First-principles data

Formula & Space group & Case & Method & Remark & Result & measured \\
\hline
SnAsTe3 & No. 11 & - & r2SCAN & - & density of states within about 0.2 eV of the Fermi energy 0.400 states/eV per atom & - \\
Sr3AgIn & Cmcm & (001) surface, 8.5 Å film & GAM & - & density of states within about 0.2 eV of the Fermi energy 0.974 states/eV per atom & - \\
2H-molybdenum diselenide & - & sodium incorporated on the molybdenum sublattice, 1 in 8 & rVV10 & - & substitution energy E_sub 3.71 eV & - \\
YInI6 & - & neutral iodine vacancy defect in a sheet, 32-atom cell, from the pure elements & SevenNet-l3i5 (machine-learned potential) & - & ΔEf 1.11 eV & - \\
ScV4Ru5 & No. 123 & (110) surface plane, 8.5 Å film & HSE06 & doubtful: it includes the strain energy of another functional's geometry & γ_surf 2.26 J/m^2 & - \\
La2O & No. 123 & (110) surface plane, 10.2 Å film & HISS & - & E_vac − EF 2.43 eV & - \\
La5SnTe4 & No. 87 & (110) surface plane, 14.4 Å film & HSE03 & - & computed VBM–CBM gap 0.00 eV & - \\
KNaSmTaO5 & P4/nmm & (100) surface, 5.7 Å film & HSE06 & - & E_vac − E_CBM 1.86 eV & - \\
SnPbGe5Se5Te2 & No. 44 & - & r2SCAN & doubtful: the gap is so narrow that the bands may be inverted & directional harmonic mean hole mass ⟨1/mh*⟩⁻¹ 0.116 m₀ & - \\
corundum-type In2O3 & R-3c & (0001) surface, 9.7 Å film & HSE06 & - & valence band maximum below the vacuum level 7.08 eV & In2O3 (Ia-3): ionisation energy 8.15 eV \\
TeSeF & No. 2 & bismuth incorporated on the selenium sublattice, 1 in 12 & r2SCAN+D3(BJ) & - & computed energy gap between occupied and unoccupied states 0.000 eV & - \\
YSc2InN4 & No. 74 & - & mBEEF & - & electron effective mass m* 0.35 m₀ & - \\
PdNi & P3m1 & (11-20) surface, 5.3 Å film & PBEsol & - & net magnetic moment μ 0.56 μB per atom & - \\
Nb6CN2 & No. 162 & - & PET-OMat-S (machine-learned potential) & - & elastic stiffness constant C44 115.3 GPa; νH 0.317; longitudinal wave velocity of the polycrystalline aggregate 6.762 km s⁻¹; vt (polycrystal) 3.500 km s⁻¹; elastic-constant Debye temperature TD 484.4 K & - \\
GeGaSbSe & No. 156 & 2D sheet, 2 layers & rVV10 & - & energy of cleavage 0.41 J/m^2 & - \\
CaMgAgGa & F-43m & Li substituting for Ag, 1 in 8 & r2SCAN & - & a-axis lattice constant 6.979 Å; mean dopant-site bond length (CN = 8) 3.056 Å; change in cell volume per atom 0.306 % & - \\